crystal, space group, case, theory, remark, result
Y₃Se₂, R3̄m, "neutral Y vacancy (3-fold site), 35-atom supercell, Y-rich conditions", MACE-MPA-0 (machine-learned potential), -, defect formation energy 1.77 eV
CsRb₃KNaAs₂, P3m1, -, PET-OMat-S (machine-learned potential), -, transverse speed of sound in a polycrystal 1.171 km/s; elastic Debye temperature 113.4 K
Zr₂IrPtSi₂, Pmn2₁, "(100) surface, 5.8 Å thin film", HSE, -, calculated band gap 0.00 eV
Si₂Se, Cmcm, -, rVV10, -, energy of formation -0.14 eV/atom
Sr2SnO4, Cmce, "Re substituting for Sn, 1 in 4", r²SCAN, -, net spin moment of the cell 3 μB
CsRbHgF₆, P3m1, "neutral Rb self-interstitial, 27-atom supercell, referenced to the pure elements", r²SCAN, -, defect formation energy -3.59 eV
NaLiBe₂P₂, P3̄m1, "neutral Na on the Li site, 54-atom supercell, referenced to the pure elements", SCAN, doubtful: it includes the strain energy of another functional's geometry, defect formation energy 0.42 eV
Nb₂VWC₃, R3m, "neutral C vacancy (site 3 of 3), 28-atom supercell, referenced to the pure elements", GGA-PBEsol, -, defect formation energy 2.63 eV
VMo₄Si₃, -, "(101) surface slab, approximately 11 Å thick, indexed in the ordered unit cell, with Nb on the outermost Mo sites", GGA-PBEsol, -, work function 4.08 eV
CsRbCd2P2, P-3m1, "C substituting for P, 1 in 8", GGA-PBEsol, doubtful, net spin moment of the cell 0.291 μB; largest spin moment on one atom 0.073 μB
MnGa₂O₄, C2/m, "(010) surface, 6.0 Å thin film", HSE, not the ground state, mean distance to the nearest neighbour 1.866 Å; distance between the film's outermost nuclei 5.145 Å; shortest distance between two atoms 1.774 Å
AlZrTaO₆, P4₂nm, "neutral O vacancy (site 3 of 3), 36-atom supercell, referenced to the pure elements", GAM, doubtful: it includes the strain energy of another functional's geometry, defect formation energy 6.07 eV
Cs₃H₂F, P3̄m1, "neutral F vacancy, 24-atom supercell, referenced to the pure elements", r²SCAN, -, defect formation energy 6.14 eV
ordered Ga₀.₇Al₀.₃, C2/m, "(100) surface, 7.4 Å thin film", r²SCAN, -, surface energy 0.69 J/m2
NiAs-type NbS, -, "(112̄0) surface, 6.5 Å thin film", SG4, doubtful: it includes the strain energy of another functional's geometry, surface energy 1.28 J/m2
ZrRhZnIn, F4̄3m, "Ta-for-Zr substitution, on 1 of 8 sublattice sites", GGA-PBEsol, -, substitution energy 1.08 eV
SrCaMo2O8, I-4m2, "neutral Sr interstitial, 36-atom cell", r²SCAN, -, largest shift of a host atom 2.787 Å
CaPtZnAl₂, I4mm, "(100) surface, 6.2 Å thin film", HSE, -, density of states within about 0.2 eV of the Fermi level 0.366 states/eV per atom
Ge₆Si₅C₃, Cm, "P-for-C substitution (next to 4 Ge), on 1 of 6 sublattice sites", DFT-LDA, -, density of states within about 0.4 eV of the Fermi level 0.126 states/eV per atom
Mn₂Ga₂Ge, P3̄m1, "(101̄0) surface, 10.6 Å thin film", GGA-PBEsol, -, net moment 0.88 μB/atom
SrAg₂Te₂, I4/mmm, "(100) surface, 4.2 Å thin film", HLE17, -, calculated band gap 1.21 eV
MnFe3, P4/mmm, -, MEAM (force field), -, volume 11.8 Å³/atom
ZnReF₆, R3̄, "Cd-for-Zn substitution, on 1 of 4 sublattice sites", GGA-PBEsol, -, substitution energy 0.52 eV
HfAu₅, C2/m, "(010) surface, 7.9 Å thin film", r²SCAN, -, work function 4.66 eV
CsAuCdSe2, C2/m, "neutral Cd vacancy, 30-atom cell", DD-RSH-CAM, doubtful, net spin moment of the cell 2 μB
Co₂Ni₃Al₂, C2/m, -, HISS, -, calculated band gap 0.00 eV
Pd₃Se₄, C2/m, -, vdW-DF-cx, -, calculated band gap 0.00 eV
Ti₃Pd₅, P4/mmm, -, optPBE-vdW, -, density of states within about 0.4 eV of the Fermi level 0.807 states/eV per atom
WMo₃S₃Te₅, Pm, "P-for-S substitution (site 1 of 3), doped with 8.33% phosphorus", r²SCAN+rVV10, -, calculated widest gap near the Fermi level 0.624 eV; calculated gap between filled and empty levels 0.000 eV
AuIn₈, I4/mmm, -, PET-MAD-S 1.6 (machine-learned potential), -, volume 24.6 Å³/atom
Zr₂PdSi₂, P4/mbm, -, HISS, -, density of states within about 0.4 eV of the Fermi level 0.268 states/eV per atom
Ta₄V₃Rh, P4/mmm, "Fe-for-vanadium substitution (site 3 of 3), on 1 of 12 sublattice sites", SevenNet-0 (machine-learned potential), -, substitution energy -0.29 eV